Compound; Symmetry; Case; Functional; Result
monoclinic Sc10Ti13N27; C2/m; -; r²SCAN; "density 4.36 g/cm³; energy above competing phases 82 meV/atom; cohesive energy 6.43 eV/atom; states at Fermi level 0.12 per eV per atom"
monoclinic Ag2NbSbO6; C2/m; -; r²SCAN; "density 6.16 g/cm³; cohesive energy 4.78 eV/atom"
rhombohedral Ga3Bi5; R3m; -; r2SCAN+rVV10; "density 7.96 g/cm³; energy above competing phases 57 meV/atom; cohesive energy 2.67 eV/atom; states at Fermi level 0.11 per eV per atom"
BiSbF; P-1; -; r2SCAN+rVV10; "density 7.77 g/cm³; energy above competing phases 84 meV/atom; cohesive energy 3.19 eV/atom; states at Fermi level 0.11 per eV per atom"
SbBSeS3; Pbca; -; r2SCAN+rVV10; "density 3.50 g/cm³; energy above competing phases 29 meV/atom; cohesive energy 3.83 eV/atom"
triclinic ErH2(BH4); P-1; -; HSE06+D3; density 4.86 g/cm³
monoclinic Na2CrF4; P2_1/c; -; r2SCAN+U; "density 3.26 g/cm³; energy above competing phases 68 meV/atom"
tetragonal Fe3Ge; I4/mmm; -; r²SCAN; "density 8.09 g/cm³; energy above competing phases 50 meV/atom; cohesive energy 4.49 eV/atom; states at Fermi level 0.45 per eV per atom"
triclinic Cu2TiO4; P-1; -; r²SCAN; "density 5.40 g/cm³; energy above competing phases 42 meV/atom; cohesive energy 5.23 eV/atom"
trigonal YV5Co3; P3m1; -; r²SCAN; "density 6.48 g/cm³; energy above competing phases 196 meV/atom; cohesive energy 4.58 eV/atom; states at Fermi level 0.71 per eV per atom"
SrZn2O(TeO3)2; R32; -; r²SCAN; "density 4.57 g/cm³; energy above competing phases 102 meV/atom; cohesive energy 4.04 eV/atom"
In6B; C2/m; -; r²SCAN; "density 6.93 g/cm³; cohesive energy 2.88 eV/atom; states at Fermi level 0.37 per eV per atom"
Th8PaNi18Ir27; Amm2; -; r²SCAN; "density 16.05 g/cm³; energy above competing phases 18 meV/atom; cohesive energy 6.67 eV/atom; states at Fermi level 0.67 per eV per atom"
LaYGa2O6; C2/c; -; r²SCAN; "density 5.90 g/cm³; cohesive energy 6.06 eV/atom"
rhombohedral Y4Co3MnO14; R-3m; -; r2SCAN+U; "density 5.63 g/cm³; energy above competing phases 44 meV/atom"
Sc2O2(SeO3); P-1; no spin; r2SCAN+rVV10; "density 3.80 g/cm³; cohesive energy 5.81 eV/atom"